Calculated properties

- ordered GaSe0.5S0.5 in P-3m1: PBE+D3(BJ) lattice parameter a 3.680 Å, unit-cell parameter c 15.66 Å, density 4.528 g/cm^3, mean nearest-neighbour (NN) spacing 2.408 Å
- ordered Ge0.25Si0.75 in P-4m2: PBEsol lattice parameter a 3.880 Å, unit-cell parameter c 5.476 Å, density 3.160 g/cm^3, mean nearest-neighbour (NN) spacing 2.366 Å, min. Ge–1NN distance 2.391 Å, largest Ge–ligand distance in the first coordination shell 2.391 Å